With mBEEF, we obtain for a sheet of PbAt2 (P63mc) (2 layers) a m<sub>h</sub>* (harmonic average over directions) of 1.225 m_e.

With N12, we obtain for a neutral vacant P site (Va<sub>P</sub>) (7-fold site) in U<sub>2</sub>Ni<sub>12</sub>P<sub>7</sub> (No. 174) (42-atom supercell) a density of states within about 0.4 eV of the Fermi energy of 0.994 states/eV per atom, a spin polarisation in the vicinity of the Fermi level of 29.59 %, a total spin moment per cell of 8.585 μ_B and a largest local spin magnetic moment μ<sub>spin</sub> of 1.872 μ_B.

Calculations on Y<sub>2</sub>Cu<sub>3</sub>Ga<sub>2</sub> (No. 12) with WC (remark: doubtful: it includes the strain energy of another functional's geometry) yield an E<sub>form</sub> of -0.4 eV/atom.

With PET-OMAD-S (machine-learned potential), we obtain for monoclinic Al₄GaInAs₆ (Cm) an average volume per atom of 24 Å3/atom.

With DFT-HSE06, we obtain for a (112̄0) thin film of Ga₂ZnPdSc₄ (about 9 Å thick ({110} on the underlying cubic axes), with Sn for the outermost Ga) a calculated band gap of 0.0 eV.

With DFT-HSE06, we obtain for the (10-10) face of La<sub>3</sub>IrNi<sub>2</sub>Sn<sub>3</sub> (No. 189) (film 19.2 angstroms in thickness) (remark: doubtful: it includes the strain energy of another functional's geometry) a γ<sub>surf</sub> of 1.1 J/m^2.

Calculations on Ga<sub>3</sub>AlNAs<sub>3</sub> (No. 25) with DFT-PBEsol yield an average volume per atom of 19 Å3/atom.

With DFT-HSE06, we obtain for Y<sub>2</sub>Rh<sub>4</sub>AlGe<sub>3</sub> (No. 115) a bulk modulus B<sub>0</sub> of 152 GPa.

Calculations on a film with its surfaces parallel to the (101) planes of RbIF (thickness ≈ 8 Å, indices referred to the ordered cell, Na substituted for the outermost Rb) with DFT-PBEsol yield an ionization energy of 5.0 eV.

Calculations on the (11-20) face of SrAgCu<sub>2</sub> (No. 160) (film 4.3 angstroms in thickness) with DFT (LDA) (remark: doubtful: it includes the strain energy of another functional's geometry) yield a γ<sub>surf</sub> of 1.2 J/m^2.

Calculations on the (11-20) face of Y<sub>3</sub>C (No. 166) (film 7.1 angstroms in thickness) with r²SCAN+SOC yield a workfunction of 2.8 eV.

Calculations on Ru substituting for Ir (Ru<sub>Ir</sub>) in ZrTaIr<sub>2</sub> (No. 123) (1/16 substitution) with r²SCAN+rVV10 yield a density of states within about 0.4 eV of the Fermi energy of 0.657 states/eV per atom.

Calculations on the (10-10) face of YPtNi (No. 189) (film 11.7 angstroms in thickness) with DFT-PBEsol yield a density of states within about 0.2 eV of the Fermi energy of 0.703 states/eV per atom.

With DFT-r2SCAN, we obtain for a neutral Hf-on-Cu antisite in Hf2Pd2Cu2InGa (P-4m2) (32-atom cell) a density of states within about 0.4 eV of the Fermi energy of 0.377 states/eV per atom.

Calculations on YPd<sub>2</sub>Zn<sub>4</sub> (No. 136) with DFT-HSE06 yield a density of states within about 0.4 eV of the Fermi energy of 0.305 states/eV per atom.

Calculations on the (001) face of IrBiO<sub>4</sub> (No. 14) (film 11.0 angstroms in thickness) with N12 yield a workfunction of 5.1 eV.